Task: estimate the optB88-vdW//rev-vdW-DF2 result for the reaction dmbd* → CH3C(CH)C(CH2)CH3* + H* on Ru(10-15) (dmbd: 2,3-dimethylbutadiene) (remark: the same calculation in rev-vdW-DF2 missed its lab check).
Answer: activation energy from the adsorbed reactant 0.90 eV and energy of the activated complex relative to the reactant in the gas phase -2.19 eV

Task: estimate the RPBE//rev-vdW-DF2 result for the elementary step cyclo[CCHCHCHCH]_ads → cyclo[CCCHCHCH]_ads + H_ads at the Si-terminated TaSi2(10-12) surface.
Answer: activation energy from the adsorbed reactant 1.10 eV

Task: estimate the r²SCAN+rVV10//rev-vdW-DF2 result for the elementary step SiH3Cl* → SiH2Cl* + H* over the silicon-terminated (021) facet of C49-phase TiSi2 (axis convention a < c < b) (remark: the same calculation in rev-vdW-DF2 missed its lab check; the saddle has no imaginary mode on a rigid slab).
Answer: activation energy from the adsorbed reactant 0.14 eV and energy of the activated complex relative to the reactant in the gas phase -0.26 eV

Q: What does rev-vdW-DF2 give for the carbon-depositing step CH3C(C)NH* → CH3CNH* + C* on the (111) face of rhodium (remark: this method missed its lab check)?
A: The activation energy from the adsorbed reactant is 0.76 eV.

Q: What does rev-vdW-DF2 give for CHNH(ads) → CNH(ads) + H(ads) on TiN(100) with mixed N/Ti termination (remark: this method missed its lab check)?
A: The activation energy from the adsorbed reactant is 1.38 eV.

Task: estimate the r²SCAN+rVV10//rev-vdW-DF2 result for the reaction Ir(C2H4)2(Cp)* → Ir(C2H4)2* + (Cp)* on Ir(111) (remark: the same calculation in rev-vdW-DF2 missed its lab check; the path may rise further; only an estimate, as no saddle converged).
Answer: activation energy from the adsorbed reactant 0.61 eV and energy of the activated complex relative to the reactant in the gas phase -0.79 eV

Task: estimate the RPBE//rev-vdW-DF2 result for the reaction Ru(tmm)* → Ru* + tmm* on Ru/Si-terminated CsCl-type RuSi(110) (tmm: trimethylenemethane).
Answer: activation energy from the adsorbed reactant 2.05 eV

Q: What does r²SCAN+rVV10//rev-vdW-DF2 give for the reaction SiH3N(CH3)2* → SiH2N(CH3)2* + H* on Ni-terminated δ-Ni2Si(100) (axes b < a < c) precovered with 1.3 iPr-amd per nm² (1.57 nm² cell, iPr-amd: N,N'-diisopropylacetamidinate) (remark: the same calculation in rev-vdW-DF2 missed its lab check on clean surfaces' barriers; the surface itself rearranges; the layer rearranges into a higher form than its reference, and a lower one may exist)?
A: The activation energy from the adsorbed reactant is 0.16 eV.